Calculated properties

Calculations on interstitial H (charge 0; as H on metal; nearest metals Zn at 1.8 Å, Zn at 1.8 Å, Zn at 2.8 Å, Ga at 3.1 Å and Ga at 3.1 Å) in low-density amorphous InGaZnO4 (5.53 g/cm³) with HSE06 on r²SCAN geometries (remark: not checked against measurements; a learned potential made the glass; the structure isn't a minimum in HSE06; this form is never the stable one in HSE06) yield a standard deviation of the complete electron paramagnetic resonance line shape from hyperfine coupling to indium, gallium and hydrogen nuclei of 14.4 mT, a standard deviation of the full EPR spectrum due to In, Ga and H hyperfine splittings excluding the largest-contributing nucleus of 3.3 mT and an unpaired-spin participation ratio relative to the cell size (about 170 atoms) of 0.033.
With HSE06-D3//r²SCAN+rVV10, we obtain for H2O2 on the Si(100)-(2×1):Cl surface, one Cl on every dimer atom (coverage 0.85 per nm², reacted: split into OH2 (unbound) and O (on Si), 1 O-O and 1 O-H bonds opened and 1 O-H bond formed) (remark: not checked against measurements; other products may be lower) a reaction energy for chemisorption from the gas, with reaction at the surface (negative = exothermic) of -5.38 eV.